Calculated properties

[binary-encounter-Bethe (BEB) theory on G0W0 levels//ωB97X-D3(BJ)] gaseous CF3OCF3, name: bis(trifluoromethyl) ether (remark: not checked against measurements): electron-impact ionization rate coefficient (Maxwellian electrons, kT = 2 eV) = 1.5e-17 m³/s, electron-impact ionization rate coefficient (Maxwellian electrons, kT = 3 eV) = 3e-16 m³/s, electron-impact ionization rate coefficient (Maxwellian electrons, kT = 5 eV) = 4.1e-15 m³/s, electron-impact ionization rate coefficient (Maxwellian electrons, kT = 10 eV) = 3.8e-14 m³/s